Calculated properties

crystal	space group	system	functional	remark	result	experiment
GaSiSn2Bi2	Pm	-	HSE12s	-	computed bandgap 0.00 eV	-
GaAl4P4As	Imm2	(100) surface, 5.8 Å film	r²SCAN+D3(BJ)	-	valence band maximum below the vacuum level 5.67 eV	-
HfZrTiPd4As4	P1	Zr_i^{0}, 33-atom cell, from the pure elements	MACE-MPA-0+D3(BJ) (machine-learned potential)	-	formation enthalpy -2.59 eV	-
CdAl4Sb4S	R3m	-	SevenNet-0 (machine-learned potential)	-	heat of formation -0.30 eV per atom	-
GaAl4PSb4	Imm2	-	r2SCAN	-	orientationally averaged effective hole mass (harmonic average) 0.309 m_e	-
MgMoIr2	P4/mmm	Ru_Ir, 1 in 16	r²SCAN+SOC	doubtful: it includes the strain energy of another functional's geometry	substitution energy E_sub 0.80 eV	-
Sc2GeSb2Te7	P-3m1	Sb_Sc^{0}, 36-atom cell, from the pure elements	r2SCAN	doubtful: it includes the strain energy of another functional's geometry	formation enthalpy 2.93 eV	-
SrMgBiI	R-3m	nanosheet, 2 layers	HISS	-	valence band maximum below the vacuum level 5.51 eV	-
Pb2SnSTe2	P3m1	-	PBEsol	-	frequency of the lowest Γ-point optical mode (negative values denote imaginary frequencies) 32.04 cm^-1	-
CaY2TiP4	P2/m	-	r2SCAN	-	density of electronic states g(E) within roughly 0.4 eV on either side of the Fermi level 0.179 states/eV per atom	-
Ni2B	Fm-3m	(111) surface, 8.3 Å film	vdW-DF2	-	density of electronic states g(E) within roughly 0.2 eV on either side of the Fermi level 0.334 states/eV per atom	-
Sc2Ir	Fd-3m	Ti substituting for Sc (6-fold site), 1 in 16	LDA	doubtful: it includes the strain energy of another functional's geometry	substitution energy E_sub -0.16 eV	-
SrPt2GaGe	P4/nmm	-	r2SCAN	-	density of electronic states g(E) within roughly 0.4 eV on either side of the Fermi level 0.522 states/eV per atom	-
La2CuO4	Cmce	Sr_La, 1 in 8	WC	-	density of electronic states g(E) within roughly 0.4 eV on either side of the Fermi level 0.188 states/eV per atom	-
Ag2GeS3	Cc	-	r2SCAN	-	heat of formation -0.31 eV per atom	Ag2GeS3 (Cmc21): formation enthalpy = -198 kJ/mol (298 K, EMF)
Tl2MnGeCl6	R-3	(10-10) surface, 8.3 Å film	PBEsol	not the ground state	magnetic moment 0.50 μB per atom	-
Y2LuScS6	C2/m	-	PET-OMat-S (machine-learned potential)	-	V/N 21.6 A^3/atom	-
TiAl5	C2/m	(010) surface, 17.1 Å film	v2-sregTM	-	density of electronic states g(E) within roughly 0.2 eV on either side of the Fermi level 0.568 states/eV per atom	-
TiHf5C5N	P2/m	C_i^{0}, 24-atom cell, from the pure elements	r²SCAN+SOC	doubtful: it includes the strain energy of another functional's geometry	formation enthalpy 4.20 eV	-
UCoP2	P4/nmm	-	BEEF-vdW	-	computed bandgap 0.00 eV	-
Sr2Zn4In3Ge	C222	Hg_Zn (site 2 of 3), 1 in 12	r2SCAN	-	substitution energy E_sub -0.03 eV	-
HfTi2V2N5	I4/mmm	-	PBEsol	-	density of electronic states g(E) within roughly 0.4 eV on either side of the Fermi level 0.570 states/eV per atom	-
HfGaAl	P4/nmm	(100) surface, 3.8 Å film	PBEsol	-	computed bandgap 0.00 eV	-
SrYIr4	F-43m	Na_Sr, 1 in 4	optPBE-vdW	-	substitution energy E_sub 0.85 eV	-